Computed values

According to r²SCAN, Pt6GeSi5 in No. 6 has a density of states within about 0.4 eV of the Fermi level of 0.175 states/eV per atom.

At the AM05 level, Cu2Al3 in P-3m1 shows a density of states within about 0.4 eV of the Fermi level of 0.286 states/eV per atom.

At the GGA-PBE level, Cd5Cu2 in No. 194 shows a density of states within about 0.4 eV of the Fermi level of 0.253 states/eV per atom.

According to GGA-PBE, Zn2MgAu3 in No. 164 has a density of states within about 0.4 eV of the Fermi level of 0.236 states/eV per atom.

At the GGA-PBE level, ordered HgS0.5Te0.5 in No. 160 shows a density of states within about 0.4 eV of the Fermi level of 0.091 states/eV per atom.

At the GGA-PBEsol level, Pb substituting for In (site 1 of 2) in YIn3N4 in Pmmm (16.7% Pb) (remark: doubtful: the average over energy may be far from the value at the Fermi level itself, and can even change the other way) shows a density of states within about 0.4 eV of the Fermi level of 0.175 states/eV per atom.

According to GGA-PBEsol, an Al_Si center (site 8 of 8) in ordered Hf0.125Ti0.875Si in No. 6 (3.12% Al substitution) has a density of states within about 0.4 eV of the Fermi level of 0.397 states/eV per atom.

According to GGA-PBE, a neutral Si vacancy (6-fold site) in NbReSi in P31m (27-atom cell) has a density of states within about 0.4 eV of the Fermi level of 0.409 states/eV per atom.

According to GGA-PBEsol, Hf2ZrC3 in No. 12 has a density of states within about 0.4 eV of the Fermi level of 0.151 states/eV per atom.

According to BLYP, a Zr_W center in Mo2W in No. 164 (25% Zr substitution) has a density of states within about 0.4 eV of the Fermi level of 0.575 states/eV per atom.

According to LAK, PbAuY in No. 216 has a density of states within about 0.4 eV of the Fermi level of 0.092 states/eV per atom.

According to r²SCAN, a H_i^0 center in bilayer iridate Ir2Sr3O7 in No. 68 (periodic cell with 48 atoms) has a density of states within about 0.4 eV of the Fermi level of 0.442 states/eV per atom.